Calculations on the Ti interstitial (Ti$_{\mathrm{i}}$) in baddeleyite-type HfO$_{2}$ (spin-polarized, total moment 0 μB at charge state +4 and 1 μB at charge state +3) with DFT (r2SCAN) (remark: such values missed their lab check) yield a lattice relaxation energy in charge state +4, starting from the relaxed structure of charge state +3 of 1.25 eV, a HR factor, q = +4, starting at the q = +3 geometry of 36, an effective vibrational quantum ħΩ at charge +4 along the generalized coordinate Q between charge states +4 and +3 of 30 meV, a lattice relaxation energy in charge state +3, starting from the relaxed structure of charge state +4 of 1.14 eV, a HR factor, q = +3, starting at the q = +4 geometry of 41 and an effective vibrational quantum ħΩ at charge +3 along the generalized coordinate Q between charge states +4 and +3 of 23 meV.